Computed values

Calculations on CsSbO2 (C2/c) with HSE06 yield a calculated smallest direct band-gap energy Eg,dir of 3.44 eV.
Calculations on Sr3YTiO6 (R-3c) with r²SCAN yield a G-modulus of 64 GPa and a Young modulus of 160 GPa.
With r²SCAN, we obtain for hexagonal N3Zn5 (P6_3/mmc, no. 194) a net magnetization of 0.0 Bohr magnetons per atom.
Calculations on cubic CCo6Mg2 (Fm-3m, no. 225) with PBEsol yield a formation energy of 0.0 eV/atom.